[B2GP-PLYP-D3(BJ)//ωB97X-D3(BJ)] the gas-phase ion-pair formation e⁻ + AlH(NH2) → AlH⁺ + NH2⁻ + e⁻ (remark: not checked against measurements): thermochemical threshold at 0 K = 10.56 eV
[CCSD(T)//ωB97X-D3(BJ)] gas-phase dissociative ionization e⁻ + Sn(NMe2) → Sn⁺ + NMe2 + 2 e⁻ (remark: not checked against measurements): thermochemical threshold at 0 K = 9.71 eV
[ωB97M-V//ωB97X-D3(BJ)] the gas-phase dissociative electron attachment e⁻ + AlMe(NH2)2 → Al(NH2)2 + CH3⁻ (remark: not checked against measurements): thermochemical threshold at 0 K = 3.72 eV
[ωB97M-V//ωB97X-D3(BJ)] process TaF5(C2H4)(g) + e⁻ → TaF4(C2H4)(g) + F⁺(g) + 2e⁻ (remark: not checked against measurements): thermochemical threshold at 0 K = 23.15 eV
[ωB97M-V//ωB97X-D3(BJ)] gas-phase ion-pair formation e⁻ + AlMe2(SiH3) → AlMe2⁺ + SiH3⁻ + e⁻ (remark: not checked against measurements): thermochemical threshold at 0 K = 7.63 eV
[B2GP-PLYP-D3(BJ)//ωB97X-D3(BJ)] gas-phase DEA pathway of Mo(CO)2(NH3) with Mo(CO)2⁻ as the ionic fragment and NH3 as the neutral fragment (remark: not checked against measurements; a ground state's spin is unsure): thermochemical threshold at 0 K = 0.11 eV
[ωB97M-V//ωB97X-D3(BJ)] gas-phase DEA pathway of Si(SiH3)F2 with SiF2⁻ as the ionic fragment and SiH3 as the neutral fragment (remark: not checked against measurements): thermochemical threshold at 0 K = 0.84 eV
[B2GP-PLYP-D3(BJ)//ωB97X-D3(BJ)] the gas-phase dissociative electron attachment e⁻ + MoCl3Br → MoCl3⁻ + Br (remark: not checked against measurements): thermochemical threshold at 0 K = 0.56 eV
[r²SCAN-D4//ωB97X-D3(BJ)] electron-impact cracking of SO2Cl gas to SO2⁺ + Cl + 2e⁻ (remark: not checked against measurements): thermochemical threshold at 0 K = 12.90 eV
[ωB97M-V//ωB97X-D3(BJ)] gas-phase dissociative electron attachment e⁻ + InEtCl → InCl + C2H5⁻ (remark: not checked against measurements): thermochemical threshold at 0 K = 0.69 eV
[B2GP-PLYP-D3(BJ)//ωB97X-D3(BJ)] electron-impact cracking of Ir(O)H gas to IrH⁺ + O + 2e⁻ (remark: not checked against measurements): thermochemical threshold at 0 K = 13.67 eV
[r²SCAN-D4//ωB97X-D3(BJ)] gas-phase dissociative ionization e⁻ + SrCp2 → SrCp + Cp⁺ + 2 e⁻ (remark: not checked against measurements): thermochemical threshold at 0 K = 11.88 eV
[B2GP-PLYP-D3(BJ)//ωB97X-D3(BJ)] the gas-phase dissociative ionization e⁻ + TaCl4(acac) → TaCl4⁺ + acac + 2 e⁻, acac: acetylacetonato (remark: not checked against measurements): thermochemical threshold at 0 K = 11.66 eV
[B2GP-PLYP-D3(BJ)//ωB97X-D3(BJ)] gas-phase DEA pathway of Co(CO)2(NO)(OH2) with Co(CO)2(NO)⁻ as the ionic fragment and H2O as the neutral fragment (remark: not checked against measurements): thermochemical threshold at 0 K = -1.11 eV
[B2GP-PLYP-D3(BJ)//ωB97X-D3(BJ)] electron-impact cracking of SnHI3 gas to SnHI2⁺ + I + 2e⁻ (remark: not checked against measurements): thermochemical threshold at 0 K = 10.05 eV
[PBE0-D3(BJ)//ωB97X-D3(BJ)] gas-phase dissociative electron attachment e⁻ + RhCp(CO)2 → Rh(CO)2⁻ + Cp (remark: not checked against measurements): thermochemical threshold at 0 K = 1.68 eV